Computed values

[r2SCAN ΔSCF on r2SCAN+rVV10 geometries] α-cristobalite SiO2(101) with 4.9 single silanols per nm², O atom (in C4H10AlO4; bonded to O and C; accepting an H bond from O) of the adsorbed product of the step O-AlMe(OiPr)* + O3 → O-Al(OiPr)(CH2-OOOH)* (earlier: AlMe2(OiPr) monomer binds at O-H and loses Me as CH4), coverage 0.61 per nm² (remark: not checked against measurements; the product may have lower forms): O 1s binding energy shift relative to O bonded to O in gas-phase O₃ = -1.75 eV, initial-state component of the O 1s binding-energy shift with respect to O bonded to one other O in the free O₃ molecule = -0.21 eV, ΔBE_final-state(O 1s) relative to O bonded to O in O₃(g) = -1.54 eV
[HSE] SiO2 on Si(110), Si atom (bonded to 3 O at 1.62 to 1.64 Å and 1 Si at 2.41 Å; 1.2 Å from the defect's centre; 2.6 Å into the amorphous SiO2 from the interface) at an O vacancy (charge 0; 3.4 Å into the amorphous SiO2 from the interface) in a stack (remark: one small model of the interface): IAO-derived net atomic charge q(Si) in the ground state = 1.38 e
[binary-encounter-Bethe (BEB) theory on Hartree-Fock orbitals with an ωB97M-V threshold] gaseous GeOF, name: fluorooxogermanium (remark: its ionization threshold is unsure): peak electron-impact total ionization cross section (TICS) = 4.86 Å²
[r2SCAN+rVV10] bare Si(001) slab with the (2×1) reconstruction, band of the scissor of SbH2 bonded to Si (one mode per cell) at the reacting site after the step SbH3(g) → SbH2* + H* (at the two atoms of one dimer (bare Si and bare Si)), 2.4 nm² surface cell (remark: not checked against measurements; this method's intensities are noisy on Si and Ge, and weak ones by twofold or more; the product may have lower forms): IR band intensity per simulation cell (electric field along the surface normal) = 0.3 km/mol
[rev-vdW-DF2] adsorbed N atom on IrSi(011) with Si termination, axes b < a < c, 1.3 N atoms/nm², most stable site: vibrational wavenumber of N in the frozen host (lowest of its three modes) = 450 cm-1, second lowest of the three N normal-mode frequencies in a rigid host = 461 cm-1, highest of three vibrational eigenfrequencies with only the N atom free to move = 597 cm-1
[PBEsol on HSE06 geometries] monoclinic Ga₂O₃, oxygen–oxygen defect pair (Oᵢ–Oᵢ), charge -1, spin 1/2, about Ci symmetry, nucleus: Ga with 6 O at 1.94 to 2.11 Å, 4.26 Å from the atom with the most spin, mean of 2 alike (remark: this charge is never the stable one; the isotropic part lacks core polarization): Fermi contact term for ⁶⁹Ga = 11.4 MHz, Ga-69 dipolar hyperfine constant A_dip (A∥ = A_iso + 2A_dip) = 1.98 MHz
[CCSD(T)//ωB97X-D3(BJ)] gas-phase electron–MgH(NH₂) collision process yielding the Mg(NH₂)⁺ fragment ion, a neutral H atom and 2 free electrons (remark: not checked against measurements): thermodynamic threshold (T = 0 K) = 10.07 eV
[HISS + transition-state theory with r2SCAN prefactors] an interstitial H2 molecule in amorphous In-Ga oxide (In:Ga = 2:1), mean over sites beside voids (remark: a learned potential made the glass; not checked against measurements): log10 k for the minimum-barrier hop of H₂ to a new site (k in s⁻¹), q = 0, at 100 °C = -4.0, log10 k for the minimum-barrier hop of H₂ to a new site (k in s⁻¹), q = 0, at 250 °C = 0.7, log10 k for the minimum-barrier hop of H₂ to a new site (k in s⁻¹), q = 0, at 400 °C = 3.3